| compound | space group | system | method | remark | electron effective mass [m_e] |
|---|---|---|---|---|---|
| Zn$_{2}$CdMg$_{2}$O$_{5}$ | R3m | - | DFT (r2SCAN) | - | 0.27 |
| Cu4In3AlO8 | P2/m | - | DFT (LDA) | - | 0.49 |
| ScGe$_{2}$SbSe$_{5}$ | P3m1 | - | DFT (LDA) | - | 0.58 |
| Sn$_{3}$Ge$_{3}$N$_{8}$ | R$\bar{3}$m | - | DFT-PBEsol | - | 0.13 |
| HfTi3O8 | Cmmm | - | PBE+U | doubtful | 0.92 |
| Ti$_{2}$HfPb$_{3}$O$_{9}$ | Cmmm | - | mBJ | doubtful | 1.19 |
| AlBN$_{2}$ | R3m | biaxial ε$_{∥}$ = +2%, (0001) plane | DFT (r2SCAN) | - | 0.41 |
| SiGe | P21/m | +1.2% biaxial strain in the (001) plane | DFT-PBEsol | doubtful | 0.15 |
| ZrHfCaBaO$_{6}$ | I$\bar{4}$ | - | DFT-PBEsol | - | 0.94 |
| InScN$_{2}$ | P4/mmm | - | DFT-PBEsol | - | 0.11 |
| Ga2TeSe | P-3m1 | - | PBE+D3(BJ) | doubtful | 0.08 |
| diopside (CaMgSi2O6) | C2/c | -1% biaxial strain in the (001) plane | DFT (r2SCAN) | - | 0.45 |